Calculated properties

Task: estimate the r2SCAN+rVV10 result for In₃AsS₂ (#31).
Answer: enthalpy of formation -0.53 eV atom⁻¹

Task: estimate the r²SCAN result for In3Al5O12 (Ia-3d).
Answer: enthalpy of formation -2.71 eV atom⁻¹

Task: estimate the r²SCAN result for Li₂Ni₁₂Si₇ (#174).
Answer: enthalpy of formation -0.49 eV atom⁻¹

Q: What does r2SCAN+rVV10 give for BaAgBiSe3 (Cmcm)?
A: The enthalpy of formation is -1.04 eV atom⁻¹.